First-principles data

With r2SCAN+U, we obtain for Zn<sub>3</sub>V<sub>2</sub>O<sub>8</sub> (P4<sub>3</sub>32) a shear modulus of 48 GPa and a Young's modulus of 126 GPa.

Calculations on Nb<sub>2</sub>PdS<sub>6</sub> (C2/m) with r2SCAN+rVV10 yield a shear modulus of 27 GPa and a Young's modulus of 68 GPa.

With r2SCAN, we obtain for Mn<sub>3</sub>ZnGa<sub>4</sub> (P4/mmm) a shear modulus of 59 GPa and a Young's modulus of 145 GPa.

Calculations on Ti9O2N8 (P-1) with r2SCAN yield a shear modulus of 163 GPa and a Young's modulus of 402 GPa.

In experiments on Sn (I41/amd), the Young's modulus is 55 GPa (298 K). In experiments on Sn (tetragonal, I41/amd), the shear modulus is 20.38 GPa (polycrystal). Calculations on Sn (Ia-3) with r2SCAN+rVV10 yield a shear modulus of 21 GPa and a Young's modulus of 55 GPa.

With r2SCAN, we obtain for BaPdO<sub>2</sub> (Cmcm) a shear modulus of 27 GPa and a Young's modulus of 72 GPa.

With r2SCAN, we obtain for Ta<sub>4</sub>C<sub>3</sub> (Pm-3m) a shear modulus of 149 GPa and a Young's modulus of 384 GPa.

With r2SCAN, we obtain for Ba<sub>3</sub>B<sub>2</sub>N<sub>4</sub> (P2<sub>1</sub>2<sub>1</sub>2<sub>1</sub>) a shear modulus of 23 GPa and a Young's modulus of 61 GPa.